Computed values

With LC-ωPBE + transition-state theory with a kT/h prefactor, we obtain for an As DB (backed by 2 Ga) near the Al2O3/GaAs(001) interface (As-terminated GaAs) (0.7 Å into the GaAs from interface 1, the upper As-terminated (001) face of GaAs against Al2O3, total charge 0, reaction: among the atoms of As• + NH3, a step that breaks As-As, Al-N and N-H and forms As-N, As-H and Al-N) (remark: one path at one site in one model; a more direct path may be much lower; the dangling bond's spin starts on another atom; more than one step, with one saddle converged; not checked against measurements) a log10 of the zero-point-energy-corrected forward reaction frequency in Hz (s⁻¹) at 125 °C of -21.1, a log10 of the zero-point-energy-corrected forward reaction frequency in Hz (s⁻¹) at 400 °C of -7.0, a log10 of the backward rate constant in s⁻¹, including ZPE correction, at 125 °C of -13.2 and a log10 of the backward rate constant in s⁻¹, including ZPE correction, at 400 °C of -2.3.
With r2SCAN + transition-state theory with a kT/h prefactor, we obtain for a Si dangling bond (backed by three O) near the interface of SiO2 on Si0.75Ge0.25(110) strained to Si (4.3 Å into the amorphous SiO2 from interface 2, total charge 0, reaction: Si-H → bare Si + H on a nearby anion) (remark: one path at one site in one model; the same calculation in HSE06 missed its lab check) a log10 of the zero-point-energy-corrected forward reaction frequency in Hz (s⁻¹) at 125 °C of -33.4 and a log10 of the zero-point-energy-corrected forward reaction frequency in Hz (s⁻¹) at 400 °C of -14.2.